We ran r2SCAN on CuAu-ordered GaAlAs2 (P-4m2) (+2% uniaxial strain along [001]) and found that its computed minimum direct band gap is 1.481 eV.
Measurements on SrTiO3 (Pm-3m) at ambient pressure find a smallest direct gap of 3.74 eV (photoelectrolysis quantum efficiency). We ran HSE03 on cubic perovskite STO (pressurized to 16 GPa) and found that its computed minimum direct band gap is 3.450 eV.
We ran HSE06@PBE on Al2GaInN4 (P3m1) (+0.5% axial strain in the [1-100] direction) and found that its computed minimum direct band gap is 2.400 eV.
In the lab, InGaO3 (β-Ga2O3 type, C2/m) shows a band gap of 3.3 eV (approximate). We ran PBEsol on InGaO3 (R3c) and found that its computed minimum direct band gap is 1.746 eV.
Measurements on unstrained SiC (cubic, F-43m) find a smallest direct gap of 6.0 eV (300 K). We ran PBEsol on 4H-SiC (P63mc) (+4.5% biaxial strain in the (0001) plane, other dimensions held) and found that its computed minimum direct band gap is 2.999 eV.
We ran HSE06@PBE on AlBiO3 (R3m) (+2.4% biaxial strain in (0001), no Poisson relaxation) and found that its computed minimum direct band gap is 4.215 eV.
When ordered Si0.25Ge0.75O2 (C2) (-2.4% biaxial strain in (010), no Poisson relaxation) is calculated with HSE06@PBE, the computed minimum direct band gap is 5.515 eV.
When aluminum tantalate (I-4m2) is calculated with PBE0, the computed minimum direct band gap is 4.749 eV.